Computed values

r2SCAN meta-GGA gives CaMg4Au(100) (Pmma) (Mg-terminated, with CaMgAu beneath) an electron work function of 3.35 eV.
r2SCAN meta-GGA gives MgRh4(110) (I4/m) (Mg-terminated, with Rh beneath) an electron work function of 3.39 eV.
r2SCAN+rVV10 gives the (40-1) surface of CrTi2S6 (C2/m) (ending in S over Ti) an electron work function of 5.47 eV.
r2SCAN meta-GGA predicts that La8CoRuRh2(10-1) (P2/m) (terminated by 2 La, with 2 La and CoRuRh2 beneath) has an electron work function of 2.60 eV.
r2SCAN meta-GGA gives Sr6Mg23(111) (Fm-3m) (Mg-terminated, with 3 Mg beneath) an electron work function of 3.41 eV.
r2SCAN meta-GGA gives BaPtSi3(001) (I4mm) (terminated by half a plane of Ba, with Si beneath) an electron work function of 1.95 eV.
r2SCAN meta-GGA gives the (111) surface of Sr4Ti4O11 (Amm2) (ending in Sr2O5 over 2 Ti) an electron work function of 2.99 eV.
r2SCAN meta-GGA predicts that BaTl2(0001) (P63/mmc) (Tl-terminated, with Tl beneath) has an electron work function of 3.75 eV.
r2SCAN meta-GGA predicts that LaMn2Si2B(001) (P4/mmm) (terminated by half a plane of La, with Si beneath) has an electron work function of 2.12 eV.
r2SCAN meta-GGA predicts that SrYPd4In2(0001) (P-6m2) (Pd-terminated, with In beneath) has an electron work function of 4.25 eV.
r2SCAN meta-GGA gives NbVCr(011) (Imma) (VCr2-terminated, with Nb beneath) an electron work function of 4.89 eV.
r2SCAN meta-GGA gives the (111) surface of RuRhZnSn (F-43m) (ending in Rh over Sn) an electron work function of 4.67 eV.